First-principles data

Crystal & Theory & Remark & Saddle-point energy for passage through the sheet relative to the isolated atom [eV] & ΔE$_{TS}$ (permeation, pristine-sheet adatom reference) [eV] \\
\hline
one S atom on free-standing monolayer 1H-MoS2 with two S vacancies, one in each face and as close as they can be & RPBE-D3(0) on r2SCAN+rVV10 geometries & r2SCAN+rVV10 missed the one such barrier measured; bonds of the sheet break open; changing places with one of the sheet's atoms may be far easier; partly strain, at r2SCAN+rVV10's lattice constant & -2.85 & -0.82 \\